We ran RPBE on an isolated Mg adatom on Cu(100) (remark: the same calculation in r2SCAN+rVV10 missed its lab check on barriers) and found that its lowest hopping diffusion barrier is 0.249 eV.